DFT results

cubic titanium nickel silicide (TiNiSi) in F-43m by PBEsol -> lowest optical phonon at the zone centre (negative if imaginary) 304.1 cm⁻¹, birefringence (extraordinary less ordinary index) 0.000
ThNi2 in P6/mmm, on the lattice of ThCu2 by PBEsol -> lowest optical phonon at the zone centre (negative if imaginary) 84.00 cm⁻¹
orthorhombic TaOS in Cmmm by CHGNet 0.3.0 (machine-learned potential) -> lowest optical phonon at the zone centre (negative if imaginary) -69.34 cm⁻¹
tetragonal Ba<sub>3</sub>Ca<sub>3</sub>AlBiO<sub>2</sub> in P-4m2 by SevenNet-0 (machine-learned potential) -> lowest optical phonon at the zone centre (negative if imaginary) -73.94 cm⁻¹
tausonite (STO), shear strain of +2.25% between the [110] and [001] directions by vdW-DF-C09 -> lowest optical phonon at the zone centre (negative if imaginary) -55.29 cm⁻¹
Hg4SSe3 in Cm by MACE-MPA-0 (machine-learned potential) -> lowest optical phonon at the zone centre (negative if imaginary) 19.25 cm⁻¹
cubic Li<sub>2</sub>PdAu intermetallic in Fm-3m by PBE -> lowest optical phonon at the zone centre (negative if imaginary) 104.3 cm⁻¹
In3GaN3As in P3m1, +1.5% shear strain between [0001] and [11-20] by PBEsol -> lowest optical phonon at the zone centre (negative if imaginary) 23.53 cm⁻¹
rhombohedral GeSb<sub>2</sub>Se<sub>4</sub> in R3m by LDA -> lowest optical phonon at the zone centre (negative if imaginary) 47.27 cm⁻¹
CdI2-type platinum diselenide, under an applied pressure of 3 GPa by PBE+D3(BJ) -> lowest optical phonon at the zone centre (negative if imaginary) 163.3 cm⁻¹
Pb3Se2Te in P-3m1, -1.5% biaxial strain in the (0001) plane by GFN1-xTB (tight binding) -> lowest optical phonon at the zone centre (negative if imaginary) -62.44 cm⁻¹
cubic Cu<sub>3</sub>In intermetallic in Pm-3m by MACE-MPA-0 (machine-learned potential) -> lowest optical phonon at the zone centre (negative if imaginary) 95.56 cm⁻¹
hexagonal vanadium mononitride (VN) in P6<sub>3</sub>/mmc, -1% isotropic strain within the (0001) plane by GFN1-xTB (tight binding) -> lowest optical phonon at the zone centre (negative if imaginary) 126.2 cm⁻¹
MoSSe, freestanding sheet, ε<sub>biax</sub> = -2% in plane by r2SCAN -> lowest optical phonon at the zone centre (negative if imaginary) 137.2 cm⁻¹
WMoN2 in P63/mmc, +1.5% biaxial strain in the (0001) plane by r2SCAN -> lowest optical phonon at the zone centre (negative if imaginary) 76.84 cm⁻¹
tetragonal IrAl<sub>2</sub> intermetallic in P4/mmm, +1.5% axial strain in the [110] direction by MACE-MPA-0 (machine-learned potential) -> lowest optical phonon at the zone centre (negative if imaginary) 158.9 cm⁻¹